Calculations on Ru$_2$BiO$_6$ (space group P$\bar{3}$1m) with MACE-MPA-0 (machine-learned potential) (remark: without LO-TO splitting) yield a highest-frequency Γ mode without LO–TO splitting of 502 cm⁻¹.
With r²SCAN, we obtain for Se at the Ge position in antiperovskite Sr$_3$GeO (space group Pnma) (1 of 8 replaced) a cell parameter a of 7.250 angstrom, a b of 10.08 angstrom, a c-axis lattice parameter of 7.099 angstrom, an average distance from the dopant site to its 8 nearest neighbors of 3.323 angstrom and a change in average atomic volume of 0.559 %.
With r²SCAN+rVV10, we obtain for the (001) surface plane of cementite-type Cr$_3$C (film thickness 4.5 Å) a WF of 4.7 eV.
With HSE06, we obtain for the (100) surface plane of Cs$_5$AuBr$_4$ (space group I4/mmm) (film thickness 10.2 Å) a mean distance to the closest neighbouring atom of 3.555 angstrom, a height difference between the highest and lowest nuclei in the film of 7.893 angstrom and a minimum interatomic distance of 3.536 angstrom.
Calculations on Se at the As position in InAl$_3$N$_3$As (space group Pm) (1 of 4 replaced) with LDA yield a density of electronic states g(E) within roughly 0.4 eV on either side of the Fermi level of 0.100 states/eV per atom.
With HSE06, we obtain for the (001) surface plane of YRe$_4$Si$_2$ (space group P4$_2$/mnm) (film thickness 10.3 Å) (remark: doubtful: it includes the strain energy of another functional's geometry) an E$_{surf}$ of 3.0 J/m2.
With HSE06, we obtain for the (11-20) surface of TiPd4Al3 (space group R-3m) (10.9 Å film) a theoretical band gap E$_g$ of 0.0 eV.
With r²SCAN, we obtain for PtPdSi (space group Pnma) a density of electronic states g(E) within roughly 0.4 eV on either side of the Fermi level of 0.178 states/eV per atom.
With GGA-PBEsol, we obtain for the (110) surface of TaPd2Zn (space group P4/mmm) (6.0 Å film) an E$_{surf}$ of 2.1 J/m2.
With optB88-vdW, we obtain for the (0001) surface plane of FeCo$_4$ (space group R$\bar{3}$m) (film thickness 8.0 Å) a WF of 4.0 eV.
With r²SCAN, we obtain for the (100) surface plane of Pd$_4$Au$_7$ (space group P$\bar{1}$) (film thickness 9.6 Å) a density of electronic states g(E) within roughly 0.2 eV on either side of the Fermi level of 0.421 states/eV per atom.
Calculations on the (010) surface plane of TiIr$_2$ (space group Cmmm) (film thickness 11.8 Å) with LDA yield a WF of 5.2 eV.
Calculations on the (11$\bar{2}$0) surface plane of Na$_6$AsBi (space group P$\bar{6}$m2) (film thickness 7.9 Å) with PET-MAD-S 1.6 (machine-learned potential) yield an E$_{surf}$ of 0.4 J/m2.
With N12, we obtain for the (100) surface plane of Na$_4$GaI$_5$ (space group C2/m) (film thickness 13.1 Å) (remark: doubtful: it includes the strain energy of another functional's geometry) an E$_{surf}$ of 0.2 J/m2.
Calculations on the (100) surface plane of PdPtGe (space group P4/nmm) (film thickness 9.6 Å) with HSE06 yield a WF of 4.8 eV.
Calculations on ordered Hg$_{0.4}$Zn$_{0.6}$Se$_{0.6}$Te$_{0.4}$ (space group Cm) with vdW-DF2 yield a formation energy per atom of -0.4 eV/atom.